HSE gives substitutional Cl on the C site in 3C-SiC (F-43m) (3C polytype, charge +2, spin 1/2, about Td symmetry, nucleus: C with 4 Si at 1.87 to 1.89 Å, 3.57 Å from the atom with the most spin, mean of 6 alike) (remark: the cell is far too small for this state) a principal ¹³C hyperfine value (smallest in size) of 18.3 MHz, a principal ¹³C hyperfine value (middle in size) of 18.4 MHz, a principal ¹³C hyperfine value (largest in size) of 18.4 MHz and a core-polarization part of the isotropic ¹³C hyperfine coupling of 0.59 MHz.